compound & case & functional & remark & result \\
\hline
glassy Al$_2$SiO$_5$ & one triplet O2 molecule, at one cell's bottleneck, in a ring of 3 Al, 3 Si and 6 O atoms, centred 1.58 Å from the nearest atom of the undisturbed glass, closest contact O to O 2.38 Å & PBE0-D3(BJ) on r2SCAN+rVV10 geometries & not checked against measurements; a learned potential made the glass; bonds of the glass change; the search can miss sites where the gas takes an electron or reacts & activation energy for permeation, from the gas phase to the top of the easiest path through the glass 1.98 eV; percolation barrier for diffusion through the glass, measured from the deepest site 2.15 eV \\
In(OH) + O⁺ + 2e⁻ channel in the electron ionization of gas-phase InO(OH) & - & CCSD(T)//ωB97X-D3(BJ) & not checked against measurements & 0 K thermochemical limit for the reaction 15.89 eV \\